formula & method & remark & result \\
\hline
NH2N(ads) → NHN(ads) + H(ads) on the Rh(211) surface & r2SCAN+rVV10//rev-vdW-DF2 & the same calculation in rev-vdW-DF2 missed its lab check; the slab's lower magnetic state isn't used & activation energy from the adsorbed reactant 0.59 eV \\
CO2(ads) → CO(ads) + O(ads) on the Mo(111) surface & r2SCAN+rVV10//rev-vdW-DF2 & the same calculation in rev-vdW-DF2 missed its lab check & activation energy from the adsorbed reactant 0.54 eV; TS energy vs. gas-phase reactant -1.69 eV \\
C–C bond cleavage in C2* to give 2 C* on Ru(0001) & RPBE//rev-vdW-DF2 & - & activation energy from the adsorbed reactant 1.16 eV \\
CHC* → CH* + C* on Ir(111) & optB88-vdW//rev-vdW-DF2 & the same calculation in rev-vdW-DF2 missed its lab check & activation energy from the adsorbed reactant 0.74 eV \\
BH2Cl(ads) → BHCl(ads) + H(ads) on the Cu(111) surface & RPBE//rev-vdW-DF2 & - & activation energy from the adsorbed reactant 0.46 eV; TS energy vs. gas-phase reactant 0.21 eV \\